DFT results

formula, space group, case, theory, remark, result
orthorhombic CaO4Ti2, Cmcm, "Sb_Ca center, 1 of 6 replaced", r2SCAN meta-GGA, -, DOS within ~0.4 eV of EF 0.430 states/eV per atom
monoclinic Ca3Ga2Ge4, C2/m, -, r2SCAN meta-GGA, -, DOS within ~0.4 eV of EF 0.155 states/eV per atom
tetragonal As3Ca2Mg5N2, I4/mmm, -, DFT (PBEsol), -, DOS within ~0.4 eV of EF 0.468 states/eV per atom
hexagonal Al6Ba5, P-6m2, -, TASK, -, DOS within ~0.4 eV of EF 0.592 states/eV per atom
orthorhombic Pd3Pt3W2, C222, -, LDA (VWN), -, DOS within ~0.4 eV of EF 0.624 states/eV per atom
tetragonal Au3Hf2Rh, P4mm, "Va_Rh⁰ center, 24-atom simulation cell", DFT (PBEsol), -, DOS within ~0.4 eV of EF 0.420 states/eV per atom
tetragonal GaInSn2, P4/mmm, "Tl_In center, 1 of 8 replaced", EV93, "doubtful: the cells may differ in a second way, such as a distortion that only some of them made, so their differences needn't come from the stated change", DOS within ~0.4 eV of EF 0.469 states/eV per atom
monoclinic Nb2PtTe6, C2/m, "Mo_Nb center, 1 of 10 replaced", mBEEF, -, DOS within ~0.4 eV of EF 0.266 states/eV per atom
rhombohedral C4TaTi4V3, R3m, "Va_C⁰ center (next to 3 Ti and 3 V), 24-atom simulation cell", DFT (PBEsol), "doubtful: the average over energy may be far from the value at the Fermi level itself, and can even change the other way", DOS within ~0.4 eV of EF 0.866 states/eV per atom
cubic Cr2GaSe4, Fd-3m, -, HSE06 hybrid DFT, -, DOS within ~0.4 eV of EF 0.231 states/eV per atom; electron spin polarization in an energy window around EF 76.78 %; maximum atom-resolved spin moment 3.427 μ_B
Zr5CoPb3, P63/mcm, "Cu substituting for Co, 1 in 4", r2SCAN meta-GGA, -, DOS within ~0.4 eV of EF 0.826 states/eV per atom
tetragonal Al2NbPd9, P4/mmm, "Au_Pd center (site 2 of 4), 1 of 36 replaced", HISS, doubtful, DOS within ~0.4 eV of EF 0.173 states/eV per atom